Calculated properties

* ZnFe14Ge [Cmmm, no. 65]: DFT-r2SCAN EFG Vzz (Zn) 3.96 ×10²¹ V/m², EFG asymmetry (Zn) 0.12, Zn quadrupolar coupling constant CQ (absolute value) 11.7 MHz, position of the highest-frequency peak in the zinc NQR spectrum 3.50 MHz, EFG Vzz (Ge) -1.81 ×10²¹ V/m², EFG asymmetry (Ge) 0.63
* CdSrRb2I6 [R-3, no. 148]: r2SCAN+rVV10 EFG Vzz (Rb) 2.09 ×10²¹ V/m², EFG asymmetry (Rb) 0.00, Rb quadrupolar coupling constant CQ (absolute value) 6.73 MHz, position of the highest-frequency peak in the rubidium NQR spectrum 3.37 MHz, EFG Vzz (Sr) 1.66 ×10²¹ V/m², EFG asymmetry (Sr) 0.00
* Pd3NiTiHf2As4 [Pm, no. 6]: DFT-r2SCAN EFG Vzz (Ti) -1.89 ×10²¹ V/m², EFG asymmetry (Ti) 0.36, Ti quadrupolar coupling constant CQ (absolute value) 11.3 MHz, position of the highest-frequency peak in the titanium NQR spectrum 2.38 MHz, EFG Vzz (Ni) 3.54 ×10²¹ V/m², EFG asymmetry (Ni) 0.17
* SrPt3Si [C2/m]: DFT-r2SCAN EFG Vzz (Sr) 6.84 ×10²¹ V/m², EFG asymmetry (Sr) 0.23, Sr quadrupolar coupling constant CQ (absolute value) 50.5 MHz, position of the highest-frequency peak in the strontium NQR spectrum 8.37 MHz, EFG Vzz (Si) -1.84 ×10²¹ V/m², EFG asymmetry (Si) 0.11
* Cu2SrBaAs4 [Amm2, no. 38]: DFT-r2SCAN EFG Vzz (Ba) 1.79 ×10²¹ V/m², EFG asymmetry (Ba) 0.21, Ba quadrupolar coupling constant CQ (absolute value) 10.2 MHz, position of the highest-frequency peak in the barium NQR spectrum 5.15 MHz, EFG Vzz (Sr) 1.33 ×10²¹ V/m², EFG asymmetry (Sr) 0.16
* Ba2La2Bi2P [I4/mmm]: r2SCAN+rVV10 EFG Vzz (P) 4.17 ×10²¹ V/m², EFG asymmetry (P) 0.00
* Na2Ag2NiCl6 [C2/m]: r2SCAN+U+rVV10 EFG Vzz (Ni) -2.89 ×10²¹ V/m², EFG asymmetry (Ni) 0.01, Ni quadrupolar coupling constant CQ (absolute value) 11.3 MHz, position of the highest-frequency peak in the nickel NQR spectrum 5.67 MHz
* UGaRbBr6 [P-31c, no. 163]: r2SCAN+U EFG Vzz (Rb) 0.22 ×10²¹ V/m², EFG asymmetry (Rb) 0.00, Rb quadrupolar coupling constant CQ (absolute value) 0.718 MHz, position of the highest-frequency peak in the rubidium NQR spectrum 0.359 MHz, EFG Vzz (Ga) 0.42 ×10²¹ V/m², EFG asymmetry (Ga) 0.00
* Cu6ScY5 [Immm, no. 71]: DFT-r2SCAN EFG Vzz (Sc) 0.57 ×10²¹ V/m², EFG asymmetry (Sc) 0.29, Sc quadrupolar coupling constant CQ (absolute value) 3.01 MHz, position of the highest-frequency peak in the scandium NQR spectrum 0.639 MHz
* TaCeCa2N4 [P2/m, no. 10]: DFT-r2SCAN EFG Vzz (Ta) -25.9 ×10²¹ V/m², EFG asymmetry (Ta) 0.11, Ta quadrupolar coupling constant CQ (absolute value) 1989 MHz, position of the highest-frequency peak in the tantalum NQR spectrum 426 MHz
* CoCdLa2O6 [R-3, no. 148]: r2SCAN+U EFG Vzz (La) 12.6 ×10²¹ V/m², EFG asymmetry (La) 0.00, La quadrupolar coupling constant CQ (absolute value) 62.6 MHz, position of the highest-frequency peak in the lanthanum NQR spectrum 13.4 MHz, EFG Vzz (Cd) 4.63 ×10²¹ V/m², EFG asymmetry (Cd) 0.00
* SnLa2Si2 [P4/mbm, no. 127]: DFT-r2SCAN EFG Vzz (Si) -3.61 ×10²¹ V/m², EFG asymmetry (Si) 0.56
* TiMg5 [Pmma, no. 51]: DFT-r2SCAN EFG Vzz (Ti) 3.01 ×10²¹ V/m², EFG asymmetry (Ti) 0.83, Ti quadrupolar coupling constant CQ (absolute value) 18.0 MHz, position of the highest-frequency peak in the titanium NQR spectrum 3.57 MHz
* TiPb9O11 [P4, no. 75]: r2SCAN+rVV10 EFG Vzz (Ti) 4.95 ×10²¹ V/m², EFG asymmetry (Ti) 0.00, Ti quadrupolar coupling constant CQ (absolute value) 29.5 MHz, position of the highest-frequency peak in the titanium NQR spectrum 6.33 MHz
* NiTaRb2Se4 [Fddd, no. 70]: r2SCAN+rVV10 EFG Vzz (Se) 9.24 ×10²¹ V/m², EFG asymmetry (Se) 0.18
* Ag3B6O10I [Pnma, no. 62]: DFT-r2SCAN EFG Vzz (I) 44.5 ×10²¹ V/m², EFG asymmetry (I) 0.15, I quadrupolar coupling constant CQ (absolute value) 740 MHz, position of the highest-frequency peak in the iodine NQR spectrum 221 MHz
* Y4GeBi2 [I-42d, no. 122]: r2SCAN+rVV10 EFG Vzz (Y) 2.30 ×10²¹ V/m², EFG asymmetry (Y) 0.95, EFG Vzz (Ge) 8.05 ×10²¹ V/m², EFG asymmetry (Ge) 0.00, Ge quadrupolar coupling constant CQ (absolute value) 38.1 MHz, position of the highest-frequency peak in the germanium NQR spectrum 6.36 MHz
* RhHf6Te2 [P-62m, no. 189]: DFT-r2SCAN EFG Vzz (Rh) 12.8 ×10²¹ V/m², EFG asymmetry (Rh) 0.00, EFG Vzz (Te) -9.08 ×10²¹ V/m², EFG asymmetry (Te) 0.00
* Ga4Y2Sr6O15 [C2, no. 5]: DFT-r2SCAN EFG Vzz (Y) -5.49 ×10²¹ V/m², EFG asymmetry (Y) 0.24
* AgPdO(PO4) [P-1]: DFT-r2SCAN EFG Vzz (Ag) -6.21 ×10²¹ V/m², EFG asymmetry (Ag) 0.91, EFG Vzz (P) -1.76 ×10²¹ V/m², EFG asymmetry (P) 0.29
* PtLuP [P-6m2, no. 187]: DFT-r2SCAN EFG Vzz (Lu) 1.96 ×10²¹ V/m², EFG asymmetry (Lu) 0.00, Lu quadrupolar coupling constant CQ (absolute value) 166 MHz, position of the highest-frequency peak in the lutetium NQR spectrum 35.5 MHz, EFG Vzz (P) -4.10 ×10²¹ V/m², EFG asymmetry (P) 0.00
* YPb2LiTe4 [P2/m, no. 10]: r2SCAN+rVV10 EFG Vzz (Li) 0.024 ×10²¹ V/m², EFG asymmetry (Li) 0.10, Li quadrupolar coupling constant CQ (absolute value) 0.023 MHz, position of the highest-frequency peak in the lithium NQR spectrum 0.012 MHz, EFG Vzz (Y) -2.91 ×10²¹ V/m², EFG asymmetry (Y) 0.08
* U2Co3Si [P63/mmc]: DFT-r2SCAN EFG Vzz (Co) -2.84 ×10²¹ V/m², EFG asymmetry (Co) 0.42, Co quadrupolar coupling constant CQ (absolute value) 28.8 MHz, position of the highest-frequency peak in the cobalt NQR spectrum 6.07 MHz, EFG Vzz (Si) -0.81 ×10²¹ V/m², EFG asymmetry (Si) 0.00
* Ag2Pd [C2/m, no. 12]: DFT-r2SCAN EFG Vzz (Pd) 0.73 ×10²¹ V/m², EFG asymmetry (Pd) 0.02, Pd quadrupolar coupling constant CQ (absolute value) 11.6 MHz, position of the highest-frequency peak in the palladium NQR spectrum 3.47 MHz
* Ca2TaWO6 [P21/m]: r2SCAN+U EFG Vzz (Ta) 24.2 ×10²¹ V/m², EFG asymmetry (Ta) 0.04, Ta quadrupolar coupling constant CQ (absolute value) 1856 MHz, position of the highest-frequency peak in the tantalum NQR spectrum 398 MHz, EFG Vzz (W) -21.1 ×10²¹ V/m², EFG asymmetry (W) 0.09
* Rh6ZrSi4 [P-6m2, no. 187]: DFT-r2SCAN EFG Vzz (Zr) -4.92 ×10²¹ V/m², EFG asymmetry (Zr) 0.00, Zr quadrupolar coupling constant CQ (absolute value) 20.9 MHz, position of the highest-frequency peak in the zirconium NQR spectrum 6.28 MHz
* Rh4RuTa5 [P4/mmm, no. 123]: DFT-r2SCAN EFG Vzz (Ru) 6.72 ×10²¹ V/m², EFG asymmetry (Ru) 0.00, Ru quadrupolar coupling constant CQ (absolute value) 74.7 MHz, position of the highest-frequency peak in the ruthenium NQR spectrum 22.4 MHz
* Cu2Pd6Fe [C2/m, no. 12]: DFT-r2SCAN EFG Vzz (Fe) -2.84 ×10²¹ V/m², EFG asymmetry (Fe) 0.56, EFG Vzz (Cu) -1.18 ×10²¹ V/m², EFG asymmetry (Cu) 0.04, Cu quadrupolar coupling constant CQ (absolute value) 6.28 MHz, position of the highest-frequency peak in the copper NQR spectrum 3.14 MHz
* NpInI6 [C2, no. 5]: r2SCAN+rVV10 EFG Vzz (In) -1.29 ×10²¹ V/m², EFG asymmetry (In) 0.73, In quadrupolar coupling constant CQ (absolute value) 24.1 MHz, position of the highest-frequency peak in the indium NQR spectrum 3.83 MHz
* Sr2IrAgC [P4/mmm]: DFT-r2SCAN EFG Vzz (C) -5.81 ×10²¹ V/m², EFG asymmetry (C) 0.00
* C8H8Cl2CoN2S2 [C2/c]: r2SCAN+rVV10 EFG Vzz (N) -5.31 ×10²¹ V/m², EFG asymmetry (N) 0.40, N quadrupolar coupling constant CQ (absolute value) 2.62 MHz, position of the highest-frequency peak in the nitrogen NQR spectrum 2.23 MHz, EFG Vzz (Co) -5.41 ×10²¹ V/m², EFG asymmetry (Co) 0.93
* Li2YbGeO2S2 [C2]: DFT-r2SCAN EFG Vzz (S) 13.3 ×10²¹ V/m², EFG asymmetry (S) 0.24, S quadrupolar coupling constant CQ (absolute value) 22.4 MHz, position of the highest-frequency peak in the sulfur NQR spectrum 11.3 MHz